First-principles data

MS-B86bl predicts that hexagonal U$_2$CuAuSn$_2$ in P-6m2, No. 187 has a density of states within about 0.4 eV of the Fermi level of 1.269 states/eV per atom, a spin polarisation near the Fermi level of 43.64 % and a largest spin moment on one atom of 2.498 μB.

HISS gives a neutral Ge-on-Ni antisite defect in hexagonal Y$_2$NiGe$_3$ in P6/mmm, No. 191 (24-atom host supercell) a density of states within about 0.4 eV of the Fermi level of 0.264 states/eV per atom.

PBEsol gives Ni replacing Zn in tetragonal Ag$_5$ZnSb in P4/mmm, No. 123 (1-in-4 replacement) a density of states within about 0.4 eV of the Fermi level of 0.400 states/eV per atom.

LDA gives orthorhombic Zr$_3$Ti$_3$V$_4$Si$_6$ in Amm2, No. 38 a density of states within about 0.4 eV of the Fermi level of 0.694 states/eV per atom.

optB88-vdW predicts that VHf2TaC4 in R-3m has a density of states within about 0.4 eV of the Fermi level of 0.339 states/eV per atom.

PBEsol gives V substituting for Ir in L12 TiIr3 in Pm-3m (1 in 24) a density of states within about 0.4 eV of the Fermi level of 0.751 states/eV per atom.

OFR2 gives Zn replacing Ir in tetragonal IrO$_2$ (iridium oxide) in P4$_2$/mnm, No. 136 (1-in-8 replacement) a density of states within about 0.4 eV of the Fermi level of 0.487 states/eV per atom.

HSE06 predicts that Li replacing Ta in D022 tantalum trialuminide (1-in-9 replacement) has a density of states within about 0.4 eV of the Fermi level of 0.149 states/eV per atom.

r2SCAN+D3(BJ)-ATM+SOC gives rhombohedral Ru$_4$Ir in R-3m, No. 166 a density of states within about 0.4 eV of the Fermi level of 0.956 states/eV per atom.

HSE06 predicts that a neutral Zn-site vacancy in tetragonal ordered Mg$_{0.5}$Zn$_{0.5}$La$_2$ in P4/mmm, No. 123 (24-atom host supercell) has a density of states within about 0.4 eV of the Fermi level of 0.985 states/eV per atom.

r2SCAN+SOC gives Ta replacing Nb (12-fold site) in tetragonal Nb$_5$Te$_4$ in I4/m, No. 87 (1-in-15 replacement) a density of states within about 0.4 eV of the Fermi level of 0.601 states/eV per atom.

r2SCAN predicts that a neutral Fe vacancy in Hf2Fe3Sn in P63/mmc (36-atom cell) has a density of states within about 0.4 eV of the Fermi level of 0.628 states/eV per atom, a spin polarisation near the Fermi level of -17.62 % and a largest spin moment on one atom of 2.579 μB.

rev-vdW-DF2 gives monoclinic ordered Hf$_{0.5}$Ti$_{0.5}$Te$_2$ in P2/m, No. 10 a density of states within about 0.4 eV of the Fermi level of 0.466 states/eV per atom.

PBEsol predicts that Y5Pt4 in C2/m has a density of states within about 0.4 eV of the Fermi level of 0.714 states/eV per atom.

r2SCAN+rVV10 gives Ti replacing Y in ThSi2-type yttrium disilicide (1-in-10 replacement) a density of states within about 0.4 eV of the Fermi level of 0.431 states/eV per atom.

SCAN predicts that Sr2Cu3O5 in Cmmm has a density of states within about 0.4 eV of the Fermi level of 0.256 states/eV per atom.

r2SCAN+SOC gives a neutral Ir-site vacancy (site 3 of 5) in orthorhombic Nb$_5$Ir$_7$ in Pmm2, No. 25 (24-atom host supercell) a density of states within about 0.4 eV of the Fermi level of 0.820 states/eV per atom.

PBEsol predicts that a neutral B vacancy (site 2 of 3) in InB3N4 in P3m1 (32-atom cell) has a density of states within about 0.4 eV of the Fermi level of 0.252 states/eV per atom.

r2SCAN predicts that triclinic Cu$_4$NiSi$_2$S$_7$ in P1, No. 1 has a density of states within about 0.4 eV of the Fermi level of 0.236 states/eV per atom, a spin polarisation near the Fermi level of -36.26 % and a largest spin moment on one atom of 1.274 μB.

LDA gives monoclinic ZrV$_6$MnFe in Cm, No. 8 a density of states within about 0.4 eV of the Fermi level of 1.052 states/eV per atom.

rVV10 gives LaTiAlGe2 in I-4m2 a density of states within about 0.4 eV of the Fermi level of 0.778 states/eV per atom.

OFR2 gives Ru3RhPt2 in P3m1 a density of states within about 0.4 eV of the Fermi level of 1.071 states/eV per atom.

PBEsol gives P replacing As in rhombohedral Rb$_4$PtAs$_2$ in R-3m, No. 166 (1-in-8 replacement) a density of states within about 0.4 eV of the Fermi level of 0.681 states/eV per atom.

r2SCAN predicts that a neutral Co-site vacancy in cubic YMnCo$_4$ in F-43m, No. 216 (24-atom host supercell) has a density of states within about 0.4 eV of the Fermi level of 0.751 states/eV per atom, a spin polarisation near the Fermi level of -59.61 % and a largest spin moment on one atom of 3.970 μB.